DFT results

According to RPA@r2SCAN, Ru2ZrGe in P4/mmm, no. 123 (remark: doubtful: the cell and its end members may not have kept one structure) has a mixing enthalpy with respect to Pm-3m RuGe and Pm-3m RuZr of -126.9 meV per atom.